Task: estimate the r2SCAN+rVV10, Reuss's bound at 300 K result for In₃AgAs₂S₂ (P-4m2).
Answer: vdW-corrected r2SCAN Reuss bound on the bulk modulus at T = 300 K 59.5 GPa